When SnAg2BaSe4 [I222] is calculated with r²SCAN, the r2SCAN gap without the coupling is 0.42 eV. Experimentally, SnAg2BaSe4 (I222) has a band gap of 1.42 eV (orthorhombic).
We ran r²SCAN on KTlSiSeS2 [C2/m] and found that its r2SCAN gap without the coupling is 2.30 eV.
When Cs2PdCrS4 [Fddd] is calculated with r²SCAN, the r2SCAN gap without the coupling is 0.41 eV.
We ran r²SCAN on ZrCuCsSeS2 [Cmcm] and found that its r2SCAN gap without the coupling is 0.65 eV.
When BiAg2RbCl6 [R3] is calculated with r²SCAN, the r2SCAN gap without the coupling is 2.94 eV.
We ran r²SCAN on CaCsAs [P4/nmm] and found that its r2SCAN gap without the coupling is 1.97 eV.
When YNb3P6O24 [R3] is calculated with r²SCAN, the r2SCAN gap without the coupling is 3.51 eV.
We ran r²SCAN on SnTe3O8 [Ia-3] and found that its r2SCAN gap without the coupling is 3.84 eV.
When MgH2F14As2 [P-1] is calculated with r²SCAN, the r2SCAN gap without the coupling is 6.35 eV.
We ran r²SCAN on TaLi6RbO6 [R-3m] and found that its r2SCAN gap without the coupling is 4.98 eV.
When ScAc2Rb3S6 [C2/m] is calculated with r²SCAN, the r2SCAN gap without the coupling is 2.79 eV.
When 2H-InCuO2 [P63/mmc] is calculated with r²SCAN, the r2SCAN gap without the coupling is 0.67 eV.
When LiCdCl3 [P21/m] is calculated with r²SCAN, the r2SCAN gap without the coupling is 4.46 eV.
We ran r²SCAN on C8H15B9O2Ru [P21] and found that its r2SCAN gap without the coupling is 3.30 eV.
When CaSrBaBr6 [P-31c] is calculated with r²SCAN, the r2SCAN gap without the coupling is 5.31 eV.
We ran r²SCAN on AlCaSiN3 [P21] and found that its r2SCAN gap without the coupling is 3.83 eV. Measurements on AlCaSiN3 (Cmc21) find an optical gap of 5.3 eV (powder, absorption edge, approximate, diffuse reflection).
When Ba7H12I2 [P-6] is calculated with r²SCAN, the r2SCAN gap without the coupling is 3.56 eV.
When Li2SrSnSe4 [I-42m] is calculated with r²SCAN, the r2SCAN gap without the coupling is 2.08 eV.
When PaMgSrN3 [P21/m] is calculated with r²SCAN, the r2SCAN gap without the coupling is 2.28 eV.
We ran r²SCAN on Ti4CaN6 [Cmcm] and found that its r2SCAN gap without the coupling is 0.57 eV.
We ran r²SCAN on RhSF [P21/c] and found that its r2SCAN gap without the coupling is 0.71 eV.
When RbLaSe2 [P63/mmc] is calculated with r²SCAN, the r2SCAN gap without the coupling is 2.68 eV.
When Ag3Br2Cl3 [Cm] is calculated with r²SCAN, the r2SCAN gap without the coupling is 0.15 eV.
We ran r²SCAN on SnAg2CaF8 [P2/m] and found that its r2SCAN gap without the coupling is 1.76 eV.